Simulation summary

crystal	case	functional	remark	energy of the +1/0 transition level relative to the valence-band edge of ZnO [eV]
an O vacancy near the interface of amorphous Al2O3 on ZnO(11-20)	5.3 Å into the amorphous Al2O3 from interface 2, at a site bonded to 3 Al	HISS	one site in one model; a metastable level in HSE06; the same calculation in HSE06 missed its lab check	3.10